Calculated properties

compound	functional	remark	distance to the nearest Ir atom at the step's foot [angstrom]	atoms-in-molecules (Bader) charge at the step foot [e]	magnitude of the Hirshfeld spin moment at the step's foot [μ_B]
single Ir adatom at an A-type step on Ir(111) with 50% Ta in the edge row, at every other site	r2SCAN+rVV10	the added element's arrangement is assumed	2.55	-0.34	0.00